Computed values

compound; symmetry; case; functional; calculated band gap [eV]
tetragonal Bi2PdFeTi2; I-42d; at 2.5 GPa; r2SCAN; 0.7